DFT results

With ωB97M(2)//PBE0-D3(BJ), we obtain for the gas-phase reaction Ni(tmeda)Cl2 → Ni(CH3N(CH2)CH2CH2N(CH3)CH3)Cl + HCl (tmeda: tetramethylethylenediamine) (remark: not checked against measurements; a ground state's spin is unsure) a heat of reaction, ΔH, at 298 K of 224.1 kJ mol⁻¹.
With rev-vdW-DF2//r²SCAN+rVV10, we obtain for the reaction GeH4(g) → GeH3* + H* (dissociative adsorption) at the two atoms of one dimer (bare Si and bare Si) on clean 2×1-reconstructed Si(001) surface with one Sn impurity just beneath the reaction site (2.36 nm² cell) (remark: r2SCAN+rVV10 missed its lab check on barriers) a ΔE‡ (from the adsorbed state) of 0.34 eV, a transition-state energy relative to the separated reactants of -0.02 eV and a reverse activation barrier Ea(rev) of 2.12 eV.
Calculations on As on Si's site next to C on O's site in alpha-quartz SiO2 [P3221] (charge -1, atom: Si with 3 O at 1.62 to 1.66 Å and 1 C at 1.77 Å, 1.7 Å from the defect) with r²SCAN yield a net Bader charge on Si in the ground state of 3.10 e and a change in Si Bader charge relative to the perfect crystal of -0.13 e.
Calculations on an isolated pair of neutral Ne and Ni atoms (lowest electronic state found, relative to the separate atoms) with scalar-relativistic r²SCAN (remark: not checked against measurements) yield an interatomic potential energy U(r) at r = 1.6 Å of 2.148 eV, an interatomic potential energy U(r) at r = 1.8 Å of 0.842 eV, an interatomic potential energy U(r) at r = 2 Å of 0.363 eV, an interatomic potential energy U(r) at r = 2.2 Å of 0.173 eV, an interatomic potential energy U(r) at r = 2.4 Å of 0.087 eV and an interatomic potential energy U(r) at r = 2.6 Å of 0.043 eV.
With rev-vdW-DF2, we obtain for the sublimation 1/2 Cu2(C10H17N2)2(s) → CuC10H17N2(g) (C10H17N2 has SMILES CC1(C)CC2CC(C)(C)[N-]C2=N1) (molecular crystal, space group Pbca, 4 formula units per primitive cell) (remark: this method missed its lab check on differences between like compounds) a ΔE_ZPE (gas minus crystal) of -6.3 kJ mol⁻¹.
Calculations on Hf incorporated on the C sublattice (HfC) in 4H-silicon carbide (on the 2b site with 4 Si neighbours at a mean 1.88 Å) with r²SCAN yield a nearest-neighbour Hf–C distance, charge state +3 of 2.18 angstrom, a Hf dopant offset from the lattice site at q = +3 of 1.54 angstrom, a nearest-neighbour Hf–C distance, charge state +2 of 2.18 angstrom, a Hf dopant offset from the lattice site at q = +2 of 1.50 angstrom, a nearest-neighbour Hf–C distance, charge state +1 of 2.23 angstrom and a Hf dopant offset from the lattice site at q = +1 of 1.45 angstrom.
Calculations on the (401)/[010] symmetric tilt GB of rutile TiO2 with r²SCAN (remark: not checked against measurements; may depend on the cell's size; a lower structure may exist; the boundary is a wide layer) yield a specific grain boundary energy of 1.057 J/m² and a grain boundary expansion (excess volume per unit area) of 0.52 angstrom.
With r²SCAN + SOC, we obtain for C14 HfAl2 (r2SCAN structure) an average carrier speed at the Fermi level of 3.56 ×10⁵ m/s.
With HSE, we obtain for a trivalent silicon defect bonded to three oxygen atoms near the SiO2/Si(001) interface in model 4 (3.3 Å into the amorphous SiO2 from interface 1) (remark: one site in one model) a total spin magnetization in charge state 0 of 1 Bohr magnetons, a d(Si–O), shortest bond of the Si atom, q = 0 of 1.631 angstrom, an IAO charge on the silicon atom (q = 0) of 1.39 e and a maximum on-site spin moment from Hirshfeld partitioning, on Si, charge state 0 of 0.67 Bohr magnetons.
With HSE, we obtain for interstitial Mn (Mn_{i}) in zinc-blende Si0.5Ge0.5 [F-43m, no. 216] (an ordered alloy, in the lowest form on its migration path) (remark: not checked against measurements) a lowest principal value of the elastic dipole tensor for q = +1, EF = E_VBM (positive = expansive) of 4.1 eV, an intermediate principal value of the elastic dipole tensor (positive = expansive) for charge state +1, Fermi level at the VBM of 5.6 eV and a most positive principal value of the elastic dipole tensor for charge state +1, Fermi level pinned at the VBM (positive for an expansive defect) of 5.6 eV.
Calculations on P21/c Hf0.5Zr0.5O2 with 6.25% of the cations replaced by Lu, charge-balanced by O vacancies at 1.56% site concentration (clamped to the polar phase's (111) plane at 0% biaxial strain, in its own lowest orientation, one quasi-random Hf15Zr15Lu2O63 cell) with LDA (remark: not checked against measurements; the monoclinic phase is strongly distorted) yield a pseudocubic short-axis length of 5.044 angstrom, an intermediate pseudo-cubic cell parameter of 5.139 angstrom and a longest edge of the pseudocubic cell of 5.315 angstrom.
With optB88-vdW//rev-vdW-DF2, we obtain for H2O* on Si-terminated TaSi2(10-12) (remark: the same calculation in rev-vdW-DF2 missed its lab check on binding energies) a harmonic ΔG_ads at 200 °C, 10 Pa of 0.65 eV, a harmonic ΔG_ads at 300 °C, 10 Pa of 0.86 eV and a harmonic ΔG_ads at 400 °C, 10 Pa of 1.07 eV.
Calculations on TiI3* dissociation to TiI2* + I* on the TiN(100) surface exposing both N and Ti with harmonic transition-state theory on rev-vdW-DF2 (remark: this method missed its lab check on barriers; the saddle has no imaginary mode on a rigid slab) yield a log10(kf/s⁻¹) at 200 °C of 6.1, a log10(kf/s⁻¹) at 300 °C of 7.3, a log10(kf/s⁻¹) at 400 °C of 8.0 and a log10 of the reverse rate coefficient in s⁻¹ per surface site at 300 °C, for unit coverages of the reacting species of 10.9.
Calculations on Mg solute atom at an Zn lattice site, coherent TB on (111), in zinc telluride [F-43m, no. 216] (a rotation twin, charge 0) with PBEsol on r²SCAN geometries (remark: not checked against measurements) yield an E_seg at the site nearest the fault plane, negative for binding of -0.014 eV.
With r²SCAN, we obtain for a Zn atom (bonded to 3 O; to 4 O without the defect; 2.34 Å from the defect) at an O vacancy (charge 0; the missing O was bonded to 1 Ga and 3 Zn; nearest metals Zn at 1.5 Å, Ga at 1.5 Å, Zn at 2.0 Å, Zn at 2.3 Å and Zn at 3.4 Å) in amorphous multicomponent oxide with In, Ga and Zn cations in a mole ratio of 1:3:6 (remark: not checked against measurements; a learned potential made the glass; with the core hole its sign may differ) an initial-state zinc 1s core-electron binding energy minus its mean value in the film without defects of 0.66 eV and a ΔEB(Zn 1s, initial state) with respect to the same site in the defect-free cell of 0.88 eV.
Calculations on the decomposition of surface-bound CCCCC to surface-bound CCC and C2 on aluminum-terminated RuAl(100) with optB88-vdW//rev-vdW-DF2 (remark: the same calculation in rev-vdW-DF2 missed its lab check) yield an activation energy (Ea) relative to the adsorbed reactant state of 1.60 eV.
With PBE0-D3(BJ)/SMD//B3LYP-D4, we obtain for the aqueous oxidation of the Ge-Ge bond of GeH2(GeH3)-GeH3 (a cluster model of germanium) by H2O2 with HCl (3 further explicit waters, etchant at 1 mol/L, its parts already together, one-step oxidation) (remark: this method missed its lab check) a relative Gibbs energy of the pre-reactive complex (25 °C, separated reactants as zero) of 25.2 kJ mol⁻¹, a Gibbs energy of the transition state relative to the separated reactants (2 Ge-O bonds form, Ge-Ge breaks, O-O breaks and H transfer, 25 °C) of 137.6 kJ/mol and a ΔG of the product complex vs. separated reactants (25 °C) of -323.5 kJ mol⁻¹.
Calculations on gaseous W2(O2CCF3)4 in the saturated vapor over solid W2(O2CCF3)4 (molecules joined by long bonds, space group P-1, 1 formula unit per primitive cell, hypothetical packing copied from the Mo analogue) with PBE0-D4//rev-vdW-DF2 (remark: the same calculation in rev-vdW-DF2 missed its lab check on differences between like compounds; melting and decomposition are ignored; this method overstates metal-organics' vapor pressures, on average over tenfold; a very soft mode may overstate the entropy and pressure) yield a mole fraction in the saturated vapor at a total pressure of 1 Torr of 1.
With CCSD(T)//ωB97X-D3(BJ), we obtain for the gas-phase dissociation CH2Br → CH2 + Br (remark: not checked against measurements) a dissociation energy at 0 K of 3.34 eV.
Calculations on NaIrO3 [Cmcm] (r2SCAN structure, axes a < c < b) with r²SCAN + SOC + Boltzmann transport with a constant mean free path (remark: not checked against measurements) yield an orbital contribution to the transverse MR ratio (3-axis avg., B·λ = 100 T·nm) of 0.54 %, an orbital contribution to the transverse MR ratio (3-axis avg., B·λ = 1000 T·nm) of 25 %, an orbital Δρ/ρ (B ∥ I, three-axis average, Bℓ = 100 T nm) of 0.34 % and an orbital Δρ/ρ (B ∥ I, three-axis average, Bℓ = 1000 T nm) of 10 %.
With HISS, we obtain for C incorporated on the N sublattice (CN) in β-silicon nitride [P6_3/m, no. 176] (on the N site with 3 Si neighbours at a mean 1.74 Å, net spin 1 μB at charge 0 and 0 μB at charge -1, in a metastable form at charge 0) (remark: this method missed its lab check) a transition level ε(0/1-) measured from the VBM of 2.56 eV and a transition level ε(0/1-) measured down from the CBM of 4.06 eV.
With r²SCAN+rVV10, we obtain for polar orthorhombic (Pca21) Hf0.5Zr0.5O2 with Ga on 3.12% of the cation sites and Ta on 3.12% of the cation sites (stress-free, one quasi-random Hf15Zr15GaTaO64 cell) a crystal volume per cation-sublattice site of 33.34 Å3 and a mean polar displacement of the anions from their fluorite sites of 0.276 angstrom.
Calculations on an O atom (neighbours Ga at 1.86 Å (which has 4 O), Ga at 1.86 Å (4 O), In at 2.11 Å (4 O); 3.76 Å from the defect) at an O vacancy holding one H (charge 0; as H on metal; the missing O was bonded to 3 In and 1 Zn; nearest metals In at 2.0 Å, In at 2.1 Å, Zn at 2.4 Å, Zn at 3.2 Å and Zn at 3.2 Å) in amorphous multicomponent oxide with In, Ga and Zn cations in a mole ratio of 2:1:3 with LAK on r²SCAN geometries (remark: not checked against measurements; a learned potential made the glass; it may ionize in a larger cell; this form is never the stable one in HSE06) yield a ¹⁷O Fermi contact term of -79.0 MHz, a principal value of A(¹⁷O) with the smallest magnitude of -69.0 MHz, an intermediate-magnitude principal value of the ¹⁷O hyperfine tensor of -69.0 MHz and a largest-magnitude principal component of the oxygen-17 hyperfine interaction of -97.0 MHz.
Calculations on an isolated 1.7 nm thick (001) slab of titanium disilicide [Fddd, no. 70] (with a the shortest axis and c the longest, 8 atomic layers, with 5.1 N atoms/nm² adsorbed in an ordered layer on the top face, 300 K, current along [1-10]) with PBEsol on rescaled r²SCAN geometries (remark: not checked against measurements; functionals differ widely on its moments) yield a Sharvin conductance per width GSh/W at a Fermi-level offset of -0.2 eV of 10.9 G₀/nm, a Sharvin conductance per width GSh/W at a Fermi-level offset of -0.1 eV of 10.5 G₀/nm, a Sharvin conductance per width GSh/W at a Fermi-level offset of +0.1 eV of 9.56 G₀/nm and a Sharvin conductance per width GSh/W at a Fermi-level offset of +0.2 eV of 10.4 G₀/nm.